Computed values

With r2SCAN, we obtain for Bi$_{2}$SnPbIn$_{2}$(11-20) surface (P-6m2, #187) a WF of 3.96 eV.

Calculations on AlSiP (P3m1, #156) with r2SCAN+rVV10 yield a calculated smallest direct gap of 2.23 eV.